Calculated properties

Calculations on the ordered Ge0.5Si0.5O2 (010) surface (Cmmm, no. 65) (9.2 Å thick) with PBEsol yield a valence band maximum below the vacuum level of 7.6 eV.
Calculations on the (010) face of Cd2HgTe3 (cadmium mercury telluride) (Imm2, no. 44) (13.8 Å thick) with r2SCAN yield a valence band maximum below the vacuum level of 5.3 eV.
Calculations on the Pb3SSeTe (110) surface (P2_1/m, no. 11) (7.7 Å thick) with r²SCAN+rVV10 yield a valence band maximum below the vacuum level of 4.9 eV.
With r²SCAN+D3(BJ), we obtain for the Sr2SnO2S2 (010) surface (C2/m, no. 12) (3.8 Å thick) a valence band maximum below the vacuum level of 6.6 eV.
With HLE17, we obtain for the alpha-Zr2N2S (11-20) surface (3.6 Å thick) a valence band maximum below the vacuum level of 5.9 eV.
With LDA, we obtain for an atomically thin sheet of Sc2BiSbTe6 (remark: doubtful) a valence band maximum below the vacuum level of 6.0 eV.
Calculations on an atomically thin sheet of MgSnSi2O6 (R3, no. 146) (thickness of 2 layers) with PBEsol+D3(BJ) (remark: doubtful) yield a valence band maximum below the vacuum level of 3.6 eV.
Calculations on the ordered GeS0.5Te0.5 (100) surface (P2_1/m, no. 11) (17.3 Å thick) with PBEsol yield a valence band maximum below the vacuum level of 4.4 eV.
With HISS, we obtain for the RbGeF2Cl (010) surface (P2_1/m, no. 11) (12.0 Å thick) a valence band maximum below the vacuum level of 6.9 eV.
With HSE06, we obtain for the K2CdGeSe4 (100) surface (I-4, no. 82) (3.8 Å thick) a valence band maximum below the vacuum level of 5.7 eV.
Calculations on the CsSbF4 (100) surface (C2, no. 5) (7.5 Å thick) with HSE03 yield a valence band maximum below the vacuum level of 7.4 eV.
Calculations on the (100) face of GaP (gallium phosphide) (P4_2/mnm, no. 136) (13.3 Å thick) with MVS yield a valence band maximum below the vacuum level of 5.9 eV. As measured, GaP (F-43m) has an ionisation energy of 5.65 eV ((100) face, cleaned and annealed surface, UV photoemission).
With HSEsol, we obtain for the (100) surface of Rb2MgCl2Br2 (I4/mmm) (12.5 Å film) a valence band maximum below the vacuum level of 6.5 eV.
With vdW-DF-cx, we obtain for an atomically thin sheet of N2S3Cl2 (P2_1, no. 4) (thickness of 3 layers) (remark: doubtful) a valence band maximum below the vacuum level of 5.9 eV.
Calculations on an atomically thin sheet of InSbSe (Pm, no. 6) (thickness of 4 layers) with GAM (remark: doubtful) yield a valence band maximum below the vacuum level of 3.7 eV.
Calculations on a thin (10-10)-oriented layer of RbVBr3 (rubidium vanadium bromide) (~13 Å thick, outermost Rb replaced by Cs) with PBEsol yield a valence band maximum below the vacuum level of 2.5 eV.
With N12, we obtain for the (010) surface of Bi3InSe6 (P21/m) (6.2 Å film) a valence band maximum below the vacuum level of 5.2 eV.
Calculations on an atomically thin sheet of InAlS3 (indium aluminum sulfide) (C2/m, no. 12) (thickness of 2 layers) with rVV10 yield a valence band maximum below the vacuum level of 6.9 eV.
With r²SCAN+D4, we obtain for the (100) surface of BaAgInP2 (C2/m) (12.9 Å film) a valence band maximum below the vacuum level of 3.6 eV.
Calculations on the scheelite-type RbO4I (001) surface (9.7 Å thick) with r2SCAN yield a valence band maximum below the vacuum level of 8.1 eV.
Calculations on a sheet of SbBO3 with PBEsol yield a valence band maximum below the vacuum level of 5.8 eV.
Calculations on the (110) face of BaSrSi (barium strontium silicide) (F-43m, no. 216) (13.6 Å thick) with r²SCAN+SOC yield a valence band maximum below the vacuum level of 2.6 eV.
Calculations on a sheet of CoAsO4 (C2/m) (4 layers) with sX-LDA yield a valence band maximum below the vacuum level of 10.3 eV.
Calculations on the (010) surface of Al2BAs3 (Imm2) (11.4 Å film) with PBEsol yield a valence band maximum below the vacuum level of 4.6 eV.